Relaxed structures from a DFT study of the reaction SiH3N(CH3)2* → N(CH3)2* + SiH3* on Si-terminated TaSi2(10-12) precovered with 7.9 Cl per nm²

They can include metastable forms and reference structures, such as a clean host or a free molecule. Learned potentials proposed many of the starting structures, and made any amorphous part.

A slab (Cl12Si60Ta27), relaxed in rev-vdW-DF2 with the first 45 atoms held:
99
Lattice="14.3049 0 0 -4.6427 10.6756 0 0 0 25" pbc="T T F"
Si 10.787 1.638 6
Si 6.519 2.264 6.038
Si -0.298 5.197 6
Si 9.74 5.822 6.038
Si 2.923 8.755 6
Si -1.344 9.381 6.038
Si 13.721 0.529 6.488
Si 2.636 4.087 6.488
Si 5.857 7.646 6.488
Ta 8.317 0.564 6.88
Si 4.068 1.101 6.86
Ta 11.538 4.123 6.88
Si 7.289 4.66 6.86
Ta 0.454 7.681 6.88
Si 10.509 8.218 6.86
Ta 0.257 3.004 7.31
Ta 3.478 6.563 7.31
Ta 6.698 10.121 7.31
Ta 1.67 0.107 7.74
Ta 4.891 3.665 7.74
Ta 8.112 7.224 7.74
Si 9.069 3.049 7.759
Si -2.015 6.607 7.759
Si 1.205 10.166 7.759
Si 12.182 1.921 8.132
Si 1.098 5.48 8.132
Si 4.319 9.038 8.132
Si 6.761 2.045 8.581
Si 2.493 2.671 8.62
Si 9.981 5.604 8.581
Si 5.714 6.229 8.62
Si -1.103 9.162 8.581
Si 8.935 9.788 8.62
Si 9.695 0.936 9.069
Si -1.389 4.494 9.069
Si 1.831 8.053 9.069
Si 0.042 1.508 9.442
Si 3.263 5.067 9.442
Si 6.483 8.625 9.442
Ta 4.291 0.971 9.461
Ta 7.512 4.53 9.461
Ta 10.733 8.088 9.461
Ta 10.536 3.411 9.891
Ta -0.548 6.97 9.891
Ta 2.672 10.528 9.891
Ta 11.962 0.506 10.306
Si 5.031 3.467 10.332
Ta 0.876 4.088 10.284
Ta 4.088 7.633 10.306
Si -2.788 10.565 10.332
Si 8.3 7.024 10.357
Si 8.179 2.319 10.68
Si 11.39 5.878 10.7
Si 0.297 9.43 10.658
Si 5.86 5.993 11.211
Si 1.706 6.661 11.199
Si 4.915 10.256 11.171
Si 2.689 2.442 11.276
Si 12.765 3.076 11.294
Si 9.173 9.524 11.251
Si 5.685 1.388 11.68
Si 8.871 4.899 11.671
Si -2.222 8.488 11.819
Ta 0.259 1.386 11.987
Ta 3.443 4.947 11.986
Ta 6.722 8.585 11.968
Si 10.429 1.943 12.092
Si -0.749 5.397 12.124
Si 2.417 9.07 12.075
Ta 3.407 0.211 12.41
Ta 6.564 3.791 12.38
Ta 9.77 7.261 12.597
Ta 7.936 0.884 12.813
Ta 0.124 8.062 12.812
Si 1.105 3.759 12.859
Ta 11.102 4.529 12.853
Si 4.42 8.077 12.898
Si 11.988 0.367 12.968
Si 7.315 6.353 13.095
Si 4.222 2.756 13.278
Si -3.634 10.03 13.284
Si 8.905 3.109 13.499
Si -2.045 6.813 13.687
Si 1.107 10.435 13.675
Si 1.157 5.843 13.826
Si 5.229 10.151 13.95
Si 13.529 1.778 14.238
Cl 3.855 6.38 14.177
Cl 6.578 5.051 14.715
Cl 9.717 5.645 14.724
Cl 9.466 8.816 14.691
Cl -2.074 10.502 14.833
Cl 12.274 3.472 14.899
Cl 0.809 8.828 15.23
Cl 3.999 2.778 15.375
Cl -1.977 7.026 15.776
Cl 1.195 5.434 15.882
Cl 5.737 9.567 15.913
Cl -0.328 1.184 16.166
